Compound & Case & Theory & Remark & Result \\
\hline
bare Co(0001) & ordered monolayer of the phosphonic acid C7H9O3P (R-PO(OH)2 → RPO3H* + ½ H2, R = benzyl), 3.17 molecules per nm², 1 per cell & r2SCAN+rVV10 on rev-vdW-DF2 geometries & this kind of calculation missed its lab check; such changes were mostly too negative & work function shift ΔΦ on coating -1.87 eV \\
CHCHCCHCCH* dissociation to CHCHCCHCC* + H* at the (100) surface of iridium & - & harmonic transition-state theory on optB88-vdW//rev-vdW-DF2 & the same calculation in rev-vdW-DF2 missed its lab check on barriers & decadic logarithm of the forward rate coefficient in s⁻¹ at 200 °C 3.9; decadic logarithm of the forward rate coefficient in s⁻¹ at 300 °C 5.5; decadic logarithm of the forward rate coefficient in s⁻¹ at 400 °C 6.7; lg(k$_{rev}$/s⁻¹) at 300 °C, site-normalised, unit coverages 6.4 \\